crystal	system	theory	remark	(+1/-1) charge transition level above the VBM of monolayer MoS2 [eV]
interstitial H defect in the near-interface region of an amorphous Al2O3/monolayer MoS2 stack	6.5 Å from interface 1 in a-Al2O3, bonded to 1 O for q = +1 and to 2 Al for q = -1	r²SCAN+rVV10	one site in one model; one charge is only metastable; its depth differs with its charge; the same calculation in HSE06 missed its lab check	1.86